DFT results

Calculations on Y2Ti3Si4(001) surface (No. 14) (terminated by Y over 2 Si) with r2SCAN yield a work function of 3.59 eV.
Calculations on N and Ti on each other's sites in ε-Ti2N (P42/mnm) (charge: 0) with r2SCAN (remark: ends as another defect, in which an exchanged atom lies far from the site that it was given) yield an energy to exchange two nearby atoms of 13.59 eV.
Calculations on the (101) surface of Sr4Ca5 (I4/mmm) (ending in half a plane of Sr2Ca over SrCa2) with r2SCAN yield a surface energy of 0.46 J/m².
Calculations on a S–vacancy defect pair (SO–VO) in zincite (ZnO) with HSE06 yield a transition level above valence band (+2/0) of 1.64 eV and a transition level below conduction band (+2/0) of 0.89 eV.
With r2SCAN+rVV10 with HSE06 band edges, we obtain for Ag on Cd's site in wurtzite CdS (P63mc) (in the growth that favours it most) (remark: further charges may be stable) a formation energy with Fermi level in mid gap of 0.68 eV.
With r2SCAN, we obtain for a neutral Co vacancy in Nb7Co6 (R-3m) (Co-rich) a defect formation energy of 2.06 eV.
With r2SCAN, we obtain for the (010) surface of MgP2O6 (C2/c) (ending in 2 O over Mg) a filled surface states above valence top of 0.87 eV, an empty surface states below conduction bottom of 0.32 eV and a tensile surface stress averaged over directions of -0.4 N/m.
With HSE06, we obtain for a S–Li defect pair (S_O–Li_i) in low quartz (SiO2) (remark: the host may rearrange around S_O–Li_i(-1)) a net spin moment (charge -1) of 0 μB.
With r2SCAN+rVV10, we obtain for Cs2PSe5(101) surface (No. 2) (terminated by Cs over 3 Se) a tensile surface stress averaged over directions of 0.0 N/m.
Calculations on Ca2Cu6P5 (No. 139) with r2SCAN yield an energy of formation of -0.55 eV per atom.
Calculations on C at the Bi position (CBi) in BaMg2Bi2 (No. 164) with r2SCAN+rVV10 with HSE06 band edges yield a transition level above valence band (0/-1) of 0.02 eV and a transition level below conduction band (0/-1) of 1.10 eV.
With r2SCAN+rVV10, we obtain for SbAsSe3 (P21/m) a layer electron affinity of 4.38 eV, a layer thickness between outermost nuclei of 4.51 Å, a layer spacing in the crystal of 6.01 Å and a shortest contact between layers of 3.58 Å.
Calculations on a neutral Co monovacancy (VCo) in Heusler Co2MnSi (Co-rich limit) with r2SCAN yield a unrelaxed formation energy of 2.07 eV and a change of net moment of -3 μB.
Calculations on Ca vacancy migration in rock-salt CaS (charge state -2) with RPA+ on HSE06's orbitals (remark: not checked against measurements) yield a migration barrier (one hop, over the shortest distance, 4.03 Å) of 1.96 eV.
With r2SCAN+rVV10, we obtain for tetragonal CsAuI3 perovskite(001) surface (terminated by a half layer of Cs over I, from the bulk band edges) an ionization potential of 4.81 eV.
With r2SCAN, we obtain for the (11-20) surface of GaAlAsP (R3m) (ending in GaAlAsP over GaAlAsP) an outer atoms move out from slab middle (Ga) of -0.49 Å, an outer atoms move out from slab middle (Al) of -0.40 Å, an outer atoms move out from slab middle (As) of 0.32 Å and an outer atoms move out from slab middle (P) of 0.08 Å.
Calculations on In at the Cd position (InCd) in Cu2CdSiSe3S (No. 8) with r2SCAN with HSE06 band edges yield a unpaired electrons (charge +1) of 0.00, a unpaired electrons (charge 0) of 1 and a unpaired electrons (charge -1) of 0.00.
With r2SCAN, we obtain for FeCo3Ga2(10-11) surface (No. 164) (terminated by a half layer of Ga over 3 Co) an outer atoms move out from slab middle (Ga) of -0.10 Å.
Calculations on Ho2Te5O13 (P-1) with r2SCAN+rVV10 (remark: 4f levels left out) yield a calculated layer band gap of 3.55 eV and a calculated layer least direct gap of 3.58 eV.
With DD-RSH-CAM, we obtain for Pm at the Te position (PmTe) in Cu10Te4S13 (No. 8) (site 2a: 0.21 0 0.53) (remark: 4f levels left out) a transition level above valence band (+2/+1) of 0.52 eV, a transition level below conduction band (+2/+1) of 0.96 eV, a transition level above valence band (+1/-1) of 0.73 eV and a transition level below conduction band (+1/-1) of 0.76 eV.
Calculations on Fe at the Pd position (FePd) in PdSeO3 (No. 12) with HSE06 yield a transition level above valence band (+1/0) of 0.25 eV and a transition level below conduction band (+1/0) of 1.95 eV.
With HSE06, we obtain for a random alloy of In0.964La0.036P (F-43m) a calculated band gap with spin-orbit coupling of 1.45 eV and a calculated gap bowing of 1.03 eV.
Calculations on Cu2CdSiTe2Se2 (No. 42) with r2SCAN+rVV10 with HSE06 band edges yield a p type limit above valence band of -0.10 eV and a n type limit below conduction band of 0.63 eV.
Calculations on Ca on Y's site next to Ca on Y's site in cubic Y2O3 (Ia-3) with PBE0 yield a metastable transition level above valence band (0/-1) of 1.53 eV and a metastable transition level above valence band (-1/-2) of 1.48 eV.